Simulation summary

formula & case & method & shortest Si-Mo distance from the solute [Å] & Q$_{Bader}$(Si solute) [e] & V$_{Vor}$(Si solute) [Å³] \\
\hline
Si at the Σ5 (310)[001] symmetric tilt grain boundary in bcc Mo & most stable site, one solute atom per 0.78 nm² & r²SCAN & 2.52 & -0.56 & 15.7 \\